Computed values

According to HSE06-D3(BJ)//r2SCAN+rVV10, the etch step (*O)2SiF2 + HF(g) + HF(g) → (*O)SiF3 + *OH + HF(g) (HF breaking the Si-O back bond, with a second HF as the proton's relay; once the site has reacted with 1 HF) on a-SiO2 slab carrying 1.4 free OH per nm² of surface (central Si with r(Si–F) = 1.58, 1.58 Å and r(Si–O) = 1.59, 1.60 Å before reaction, scissile bond 1.60 Å, A_cell = 1.45 nm²) (remark: r2SCAN+rVV10 missed its lab check on barriers; one patch of a glass that a learned potential made; one site of one small amorphous model; the surface is metastable, as it has a lower form) has a TS energy relative to isolated reactants of -0.12 eV and a transition-state energy relative to the adsorbed products of 0.67 eV.